compound	space group	system	theory	remark	formation energy [eV/atom]
W3ReSe8	Pmm2	-	DFT-r2SCAN	doubtful: it includes the strain energy of another functional's geometry	-0.5
PdCo2Pt3Ni2 intermetallic	P4mm, no. 99	-	RPBE	-	-0.1
Co3Hf3Ge2Si	P21/m, no. 11	-	DFT-PBE	-	-0.7
Pr2Co12P7	P-6	-	DFT-PBE	-	-0.7
Ni2AgIn intermetallic	P-6m2, no. 187	-	MACE-MPA-0 (machine-learned potential)	-	0.1
Mg4TeSSe2	Pm, no. 6	-	MACE-MPA-0 (machine-learned potential)	-	-1.2
PtSTe	P-6m2	-	PBE+D3(BJ)	-	0.0
K2NiF4-type strontium orthostannate	I4/mmm, no. 139	-	DFT-PBE	doubtful: it includes the strain energy of another functional's geometry	-2.4
LiAuTe	Fddd	-	DFT (LDA)	doubtful: it includes the strain energy of another functional's geometry	-0.3
Ge2SbInTe5	P3m1, no. 156	P3m1 atomic arrangement with 10% mixed pairs	DFT-r2SCAN	doubtful: it includes the strain energy of another functional's geometry	-0.1
AuSbW2O8	P2, no. 3	-	RPBE	doubtful: it includes the strain energy of another functional's geometry	-1.4
Sn3Si3P8	P-6, no. 174	-	DFT-PBEsol	-	0.2
NaMg4LaBi4	P2/m	-	BLYP+D3	-	-0.6
bismuth iridium cobalt oxide Bi2IrCoO6	P4mm, no. 99	-	BLYP	doubtful: it includes the strain energy of another functional's geometry	-0.8
YIn4N5	I4/mmm	-	PET-OMat-S (machine-learned potential)	-	-0.1
AgCuS	Cmcm	-	DFT-PBE	-	-0.1